Calculations on Zr6CoAs2 (space group P-62m) (r2SCAN structure) with LAK + Boltzmann transport with a constant mean free path (remark: the same calculation in r2SCAN missed its lab check; so anisotropic that a polycrystal's value can lie far from the mean) yield an ordinary weak-field Hall coefficient at 295 K (negative if electron-like) (field along a) of -1.56 ×10⁻¹⁰ m³/C, an ordinary weak-field Hall coefficient at 295 K (negative if electron-like) (field along c) of 12.5 ×10⁻¹⁰ m³/C and an ordinary weak-field Hall coefficient at 295 K (negative if electron-like) (averaged over directions) of 3.12 ×10⁻¹⁰ m³/C. Calculations on the protonolysis reaction GeH4(g) + HI(g) → GeH3I(g) + H2(g) with transition-state theory with Eckart tunneling on PBE0-D3(BJ)//ωB97X-D3(BJ) (remark: the same calculation in ωB97M-V missed its lab check on rates) yield a log10 of the rate constant in cm³ molecule⁻¹ s⁻¹ (100 °C, high-pressure limit) of -32.5, a log10 of the rate constant in cm³ molecule⁻¹ s⁻¹ (200 °C, high-pressure limit) of -28.1, a log10 of the rate constant in cm³ molecule⁻¹ s⁻¹ (300 °C, high-pressure limit) of -25.1 and a log10 of the rate constant in cm³ molecule⁻¹ s⁻¹ (400 °C, high-pressure limit) of -23.0. Calculations on an O atom (bonded to 2 Ga and 1 Zn; to 1 Ga and 3 Zn without the defect; 3.95 Å from the defect) at an O vacancy (charge +2; the missing O was bonded to 1 In, 1 Ga and 1 Zn; nearest metals In at 2.1 Å, Zn at 2.2 Å, Ga at 2.4 Å, Zn at 2.9 Å and Zn at 3.0 Å) in amorphous InGaZnO4 with LAK on r2SCAN geometries (remark: such values missed their lab check; a learned potential made the glass) yield a quadrupole coupling C_Q of ¹⁷O of 3.85 MHz. Calculations on an O atom (bonded to 3 Ga and 1 Zn; to 3 Ga without the defect; 2.80 Å from the defect) at interstitial H (charge -1; as H on metal; nearest metals Ga at 1.6 Å, Zn at 1.8 Å, Zn at 2.8 Å, Ga at 2.9 Å and Ga at 2.9 Å) in amorphous Ga-Zn oxide (Ga:Zn = 1:2) with HSE06 on r2SCAN geometries (remark: such values missed their lab check; a learned potential made the glass; usually not the lowest form at this charge) yield a quadrupole coupling C_Q of ¹⁷O of 2.85 MHz. With PBEsol on rescaled r2SCAN geometries, we obtain for the interstitial H-H pair in cubic Al (space group Fm-3m) (separated by 3.61 Å, 1 host atom adjacent to both, 4 Al around each H, 108-site supercell) (remark: not checked against measurements; takes r2SCAN's k-mesh correction, which is too large for this functional) a binding energy (positive if they attract) of -0.017 eV. Calculations on the etch reaction CuCl2(s) + CO(g) → CuCl2(CO)(g) of bulk solid phase of CuCl2 (space group C2/m) with HSE06-D3(BJ)//r2SCAN+rVV10 (remark: only r2SCAN+rVV10 has a lab check's verdict) yield an overall reaction energy per atom removed of 1.51 eV. Calculations on a Cl atom (no bond to the surface; accepting 2 H bonds from N) of reacted Cl2 (split into Cl (on Si) and Cl (with no bond to the surface)) on Si(100)-(2×1), with one NH2 and one H on each dimer, and every NH2 on the same side of the row (coverage 0.85 per nm²) with r2SCAN+rVV10 (remark: other products may be lower) yield a shortest hydrogen-bond length from H to its acceptor (accepted from N) of 1.95 Å and a height above the adsorbate-free surface's top heavy atom of 0.9 Å. Calculations on an O atom (bonded to 1 In and 3 Zn; 3.07 Å from the defect) at an O vacancy holding one H (charge -1; as H on metal; the missing O was bonded to 2 Ga and 1 Zn; nearest metals Zn at 1.9 Å, Ga at 2.0 Å, Ga at 2.7 Å, Ga at 3.2 Å and In at 3.4 Å) in amorphous In-Ga-Zn oxide (In:Ga:Zn = 1:3:2) with r²SCAN (remark: not checked against measurements; a learned potential made the glass; metals trap two of the electrons, and in HSE06 such forms are almost never as stable as charge +1; without the cell's charged background, about 0.2 eV higher per unit of positive charge; with the core hole its sign may differ) yield an initial-state O 1s binding-energy shift (relative to its element's mean in the defect-free film) of -0.11 eV and an initial-state O 1s binding-energy shift (relative to the same atom without the defect) of -0.15 eV.